amorphous In-Ga oxide (In:Ga = 1:5), O atom (bonded to 3 Ga; 3.17 Å from the defect) at interstitial H (charge +1; as a hydroxyl; nearest metals Ga at 2.3 Å, Ga at 2.6 Å, Ga at 2.8 Å, Ga at 2.8 Å and Ga at 2.8 Å) | r²SCAN (remark: such values missed their lab check; a learned potential made the glass) | ¹⁷O quadrupolar coupling constant C_Q: 5.66 MHz | quadrupolar asymmetry: 0.02
hydroxylated α-Al2O3(1-102), with 4.1 terminal OH and 4.1 bridging OH per nm², loss peak (mostly the bend of OH bonded to three Al) in the infrared difference spectrum (after less before, reacting groups only, field normal to the surface, 20 cm-1 line width) of the step O-H* + SiMe3(NMe2) → O-SiMe3* + HNMe2, 1.2 nm² cell | r²SCAN+rVV10 (remark: such values missed their lab check in r2SCAN+rVV10; the product may have lower forms) | harmonic wavenumber: 1106 cm-1
clean Cu(100), surface Cu atom (bonded to 8 Cu, and to C and Al of the adsorbate; 0.2 Å above the adsorbate-free surface's top heavy atom) beside the adsorbed product of the step AlMe3 → AlMe2* + Me*, adsorbed at a surface density of 0.99 × 10¹⁴ per cm² | r²SCAN on r²SCAN+rVV10 geometries (remark: the product may have lower forms) | Bader charge on Cu in the ground state: 0.06 e | Bader charge on core-ionised Cu, counting the hole's positive charge: 0.57 e
alpha-quartz germanium dioxide in No. 152, Y substitutional on Ge, charge -1, atom: O with 1 Ge at 1.70 Å and 1 Y at 2.11 Å, 2.1 Å from the defect | HSE06 ΔSCF on r²SCAN geometries (remark: such values missed their lab check) | O 1s BE shift vs. pristine crystal: -2.27 eV